Task: estimate the r2SCAN+U result for hexagonal W9LaO28 (P6mm, no. 183).
Answer: La-site Vzz -19.5 ×10²¹ V/m², EFG asymmetry (La) 0.00, magnitude of e²qQ/h at the La site 97.3 MHz and highest nuclear quadrupole resonance frequency of lanthanum 20.9 MHz